DFT results

crystal; space group; theory; HSE06 integrated intensity of the strongest infrared band [km/mol per formula unit]; volume-normalised total infrared band strength at the HSE06 level [km/mol per Å³]; HSE06-calculated ratio of the strongest infrared line's strength to the summed strength of all lines [%]; ω_max(Γ) in HSE06 without LO-TO splitting [cm-1]
MgMnB2O5; P-1; hybrid DFT (HSE06); 1895; 79.51; 27; 1483
SrFeTeO6; C2, no. 5; hybrid DFT (HSE06); 1421; 55.74; 21; 741
Cs2Mg3Te4; Ibam, no. 72; hybrid DFT (HSE06); 563; 4.44; 36; 303
CuMg2V2O8; P21/c, no. 14; hybrid DFT (HSE06); 2165; 75.16; 20; 970